formula	space group	case	functional	result
Janus SnSSe	-	isolated sheet, 2 layers	PBE+D3(BJ)	mean nearest-neighbour (NN) spacing 2.644 Å; out-of-plane distance between the outermost atoms 8.987 Å; average spacing between neighboring layers 5.905 Å
monoclinic YNbO<sub>4</sub> (100) surface	P2<sub>1</sub>, #4	5.2 Å film	DFT-PBE	mean nearest-neighbour (NN) spacing 1.980 Å; slab thickness between the outermost nuclei 4.308 Å; minimum atomic pair distance r<sub>min</sub> 1.822 Å